{"formula": "Ba2PtPd", "sg": "P21/m", "case": "(010) surface, 9.2 Å film", "xc": "r2SCAN", "average nearest-neighbor distance [Å]": 2.959, "slab thickness d between the centres of the outermost atoms [Å]": 7.212, "closest atom–atom distance [Å]": 2.748}